Computed values

[DFT-PBEsol] TaSbO5 (space group Pmc21): heat of formation = -2.11 eV atom⁻¹
[DFT-r2SCAN] LaAu2ZnGa (space group F222, No. 22): DOS near E_F (about ±0.4 eV) = 0.568 states/eV per atom, modulus of rigidity (Hill average) = 15.14 GPa, isotropic Young's modulus in the Voigt–Reuss–Hill (VRH) scheme = 43.18 GPa, VRH Poisson's ratio = 0.426, longitudinal sound speed in the polycrystalline material = 3.344 km s⁻¹, transverse wave speed c_T in a polycrystalline solid = 1.197 km s⁻¹
[DFT-PBEsol] Mn5FeGe3 (space group P63/mcm, No. 193), Cu_{Mn} defect (11-fold site), sublattice concentration 1/20: cell parameter a = 7.113 Å, unit cell dimension c = 4.974 Å, ⟨d⟩ from the doped site to its 11 NNs = 2.568 Å, per-atom volume change ΔV/V_0 = 0.108 %
[DFT-HSE06] Y3InS (space group Cmcm, No. 63), (100) face, 3.9 Å thick film: DOS near E_F (about ±0.2 eV) = 0.714 states/eV per atom
[r2SCAN+D3(BJ)-ATM+SOC] La2BiS (space group R-3m, No. 166), Sr_{La} defect, sublattice concentration 1/14: DOS near E_F (about ±0.4 eV) = 0.439 states/eV per atom
[SevenNet-l3i5+D3(BJ) (machine-learned potential)] copper(II) tantalate (space group Imm2, No. 44): K_0 = 148 GPa
[SevenNet-0 (machine-learned potential)] AgCu2Al (space group P4mm, No. 99) (remark: doubtful: it relaxed to a cell whose proportions differ from the given one's by over 8%): average volume per atom = 14.0 Å3/atom
[HSE12s] LiAg3Ru2O6 (space group C2/m, No. 12): maximum spin magnetic moment on a single atom = 1.422 μB
[HSE12] MoMnGaC (space group P-3m1), (11-20) surface, 4.4 Å film: DOS near E_F (about ±0.2 eV) = 0.195 states/eV per atom, spin polarization near the Fermi level = 48.33 %, maximum spin magnetic moment on a single atom = 3.726 μB
[DFT-PBEsol] ordered InTe0.25Se0.375S0.375, Se_{In} (q = 0) defect (site 7 of 8) in a sheet, periodic cell with 32 atoms: total spin moment per cell = 1 μB, maximum spin magnetic moment on a single atom = 0.302 μB
[DFT-HSE06] ordered Cs0.5Rb0.5TlI2 (space group P2/m, No. 10), Va_{Rb} (q = 0) defect, periodic cell with 32 atoms: calculated widest gap in the density of states around E_F = 3.663 eV, calculated occupied-unoccupied gap = 0.000 eV
[MGGAC] LaFeO3 (space group Pnma), S substituting for O (5-fold site), 1 in 24 (remark: doubtful): total spin moment per cell = 26 μB
[DFT-r2SCAN] MgAu8Al2 (space group C2/m, No. 12), (001) face, 12.4 Å thick film: calculated energy band gap = 0.00 eV
[DFT-PBEsol] TiIrCoSi (space group F-43m, No. 216), Ge_{Si} defect, sublattice concentration 1/8 (remark: not the ground state): substitutional energy = 0.74 eV
[HISS] RbSr2BiO5 (space group Immm, No. 71): calculated widest gap in the density of states around E_F = 3.535 eV, calculated occupied-unoccupied gap = 3.535 eV
[HSE06+D3] TeSe2 (space group R-3m, No. 166), 2D sheet, 2-layer-thick film: average distance from each atom to its closest neighbor = 2.790 Å, thickness d from the bottommost to the topmost atom = 9.572 Å, average spacing between adjacent layers = 6.296 Å